Simulation summary

r2SCAN with spin–orbit coupling run on Sc2O2Se (P63/mmc), holes finished: highest power factor over relaxation time (300 K) = 5.0 ×10¹⁰ W/(m K² s), highest power factor over relaxation time (600 K) = 16 ×10¹⁰ W/(m K² s), highest power factor over relaxation time (900 K) = 31 ×10¹⁰ W/(m K² s)
r2SCAN with spin–orbit coupling run on Li14 N6 O3 P2 (P3̄), holes finished: highest power factor over relaxation time (300 K) = 34 ×10¹⁰ W/(m K² s), highest power factor over relaxation time (600 K) = 44 ×10¹⁰ W/(m K² s), highest power factor over relaxation time (900 K) = 45 ×10¹⁰ W/(m K² s)